Calculated properties

r2SCAN-D4//ωB97X-D3(BJ) run on gas-phase dissociation BH(OMe)2 → B(OMe)2 + H (remark: not checked against measurements) finished: D_0 = 4.33 eV
r2SCAN-D4//ωB97X-D3(BJ) run on the gas-phase dissociation Sn(NHMe)4 → Sn(NHMe)3 + NHMe (remark: not checked against measurements) finished: D_0 = 2.27 eV
B2GP-PLYP-D3(BJ)//ωB97X-D3(BJ) run on the gas-phase dissociation SiH3(NMe2) → SiH2(NMe2) + H (remark: not checked against measurements) finished: D_0 = 3.68 eV
r2SCAN-D4//ωB97X-D3(BJ) run on the gas-phase dissociation IF6 → IF5 + F (remark: not checked against measurements) finished: D_0 = 1.44 eV
B2GP-PLYP-D3(BJ)//ωB97X-D3(BJ) run on gas-phase TiCl3(OH) fragmenting into TiCl2(OH) and atomic chlorine (remark: not checked against measurements) finished: D_0 = 4.02 eV
r2SCAN-D4//ωB97X-D3(BJ) run on gas-phase dissociation Si(NMe2)3(NEtMe) → Si(NMe2)3 + NEtMe (remark: not checked against measurements) finished: D_0 = 3.80 eV
B2GP-PLYP-D3(BJ)//ωB97X-D3(BJ) run on gas-phase BCl(NH2)2 fragmenting into B(NH2)2 and atomic chlorine (remark: not checked against measurements) finished: D_0 = 5.23 eV
PBE0-D3(BJ)//ωB97X-D3(BJ) run on P(CF3) → P + CF3 (gas phase) (remark: not checked against measurements) finished: D_0 = 2.61 eV